C (space group Fd-3m), B on C's site next to interstitial C, charge 0, spin 1/2, about Cs symmetry, nucleus: C with 4 C at 1.49 to 1.55 Å, 3.41 Å from the atom with the most spin, mean of 2 alike by hybrid DFT (HSE06) -> isotropic ¹³C hyperfine coupling a 13.9 MHz, axial ¹³C hyperfine coupling b (A∥ = a + 2b) 1.61 MHz, net spin on the atom (in its Voronoi cell) 0.011 electrons, net s spin on the atom (in its PAW sphere) 0.002 electrons, net p spin on the atom (in its PAW sphere) 0.006 electrons
4H-SiC, defect pair of B substituting for C and Sc substituting for Si (B_C–Sc_Si), 4H polytype, charge -1, spin 1/2, on the hexagonal site of C and the quasi-cubic site of Si, about Cs symmetry, nucleus: C with 4 Si at 1.86 to 1.90 Å, 2.82 Å from the atom with the most spin, mean of 2 alike by DD-PBE0 on HSE06 geometries -> isotropic ¹³C hyperfine coupling a 23.8 MHz, axial ¹³C hyperfine coupling b (A∥ = a + 2b) 4.41 MHz, net spin on the atom (in its Voronoi cell) 0.044 electrons